DFT results

We ran HSE06 hybrid DFT on Ca1 O3 Pd1 [P6₃/mmc, No. 194] and found that its unit cell dimension a is 5.267 Å, its length of lattice vector c is 5.269 Å, its calculated density is 5.103 g/cm³, its average nearest-neighbour interatomic distance is 2.111 Å, its minimum first-shell coordination distance d_min of O is 1.980 Å and its longest O bond length in the first coordination shell is 1.980 Å.